Q: What does r2SCAN+rVV10//rev-vdW-DF2 give for the reaction HCOOH* → HCO* + OH* on Mo(110) precovered with 2.7 CH2CHCH2 per nm² (1.12 nm² cell) (remark: the same calculation in rev-vdW-DF2 missed its lab check on clean surfaces' barriers)?
A: The E_a of the reverse step, with the products adsorbed apart as the reference is 1.93 eV, the transition-state energy referenced to the vapor-phase reactant is -1.43 eV and the E_TS(covered) − E_TS(clean), both relative to the gas phase is 0.22 eV.

Q: What does RPBE//rev-vdW-DF2 give for the dissociation of adsorbed CH3CH2OH into adsorbed CH3CH2O and H on Ru(0001) with 1.3 preadsorbed ethylbenzene molecules per nm² (1.59 nm² cell, PhEt: ethylbenzene)?
A: The E_a of the reverse step, with the products adsorbed apart as the reference is 1.38 eV.

Task: estimate the RPBE//rev-vdW-DF2 result for the reaction Al(N(CH3)3)* → Al* + N(CH3)3* on Rh(111) precovered with 9.9 AlCl per nm² (surface cell area 1.01 nm²) (remark: the layer rearranges into a higher form than its reference, and a lower one may exist; the saddle has no imaginary mode on a rigid slab; the surface itself rearranges).
Answer: E_a of the reverse step, with the products adsorbed apart as the reference 1.05 eV